[r2SCAN+rVV10] BiSrNa in #189: unsigned quadrupole coupling constant (QCC) of Sr = 31.4 MHz, highest nuclear quadrupole resonance frequency of strontium = 5.23 MHz
[r2SCAN] Rh2Eu3H12 in #164: magnetic moment per atom = 1.24 μB/atom